Simulation summary

According to r2SCAN+rVV10, a free-standing (110) film of 8 cation layers cut from monoclinic (P21/c) Hf0.5Zr0.5O2 (Hf and Zr in alternate planes, 2×1 cell, bare) (remark: not checked against measurements; the k-mesh can miss a band edge) has a depth of the bulk conduction band minimum below the higher of the two surface vacuum levels of 1.83 eV and an Eea relative to the bulk conduction-band edge (face with the lower vacuum energy) of 1.79 eV.